DFT results

Cu1 Rh1 S4 Sn1 in Imma, No. 74 | HSE | magnetic moment: 0.00 μB per atom